First-principles data

PBEsol predicts that a freestanding sheet of NbSn3S8 has a workfunction of 5.72 eV.
OFR2 predicts that TaSe2 in P-6m2 has an average DOS within approximately ±0.4 eV of the Fermi level of 0.663 states/eV per atom.
HSE06 gives a neutral missing C atom (v_C) (site 2 of 6) in Cr3WMo2C6 in P3m1 (48-atom cell, from the pure elements) (remark: doubtful: it includes the strain energy of another functional's geometry) a defect formation enthalpy ΔH_f of 2.24 eV.
r2SCAN predicts that Ga-site In (In_Ga) (site 3 of 5) in Ga5Al3N7P in P3m1 (1 in 15) has a substitutional energy of 1.27 eV.
PBEsol predicts that the (100) surface of MgHg4SeTe4 in Imm2 (6.8 Å film) has an electron affinity of 4.10 eV.
PBEsol gives Ba7CaPb16 in Pm an alloy formation enthalpy from the Pnma parent compounds BaPb2 and CaPb2 of 1.849 meV atom⁻¹.
LDA gives the (100) surface of Au2Cu2Sn in P4/mbm (10.4 Å film) a calculated bandgap energy of 0.00 eV.
PBEsol+DMFT gives Fe12CoGe3 in Pm-3m a largest persistent d-electron local moment in the paramagnet of 2.222 μB and a largest instantaneous d-shell moment m_inst of 2.536 μB.
r²SCAN+rVV10 gives Zn-site In (In_Zn) in MnZnTi2O6 in R3 (1 in 4) a largest on-site spin moment of 4.223 μB.
MACE-MPA-0 (machine-learned potential) gives a neutral missing Pt atom (v_Pt) (next to 4 Se and 2 Te) in ordered PtSe1.5Te0.5 in P1 (36-atom cell, from the pure elements) (remark: doubtful: it includes the strain energy of another functional's geometry) a defect formation enthalpy ΔH_f of 1.96 eV.
PBEsol gives TiNi2Si3 in I4/mmm (remark: doubtful: it relaxed to a cell whose proportions differ from the given one's by over 8%) an average DOS within approximately ±0.4 eV of the Fermi level of 0.451 states/eV per atom.
rev-vdW-DF2 gives TaSn3Te5SSe2 in Pm an average DOS within approximately ±0.4 eV of the Fermi level of 0.466 states/eV per atom and an alloy formation enthalpy from the Pm parent compounds TaSn3S6Se2 and TaSn3Te6Se2 of -12.56 meV atom⁻¹.
HSE03 predicts that the (110) surface of Ba2Ca3Ag2 in C2/m (12.6 Å film) (remark: doubtful: it includes the strain energy of another functional's geometry) has an E_surf of 0.48 J m-2.
TASK predicts that ZnPbSe2 in P4/mmm has an average DOS within approximately ±0.4 eV of the Fermi level of 0.150 states/eV per atom.
PBEsol+U gives the (100) NbVO5 surface in P4/nmm (16.9 Å film) a VBM depth below vacuum of 7.30 eV.
PBEsol predicts that the (10-11) Li3In2 surface in R-3m (3.9 Å film) has an E_surf of 0.79 J m-2.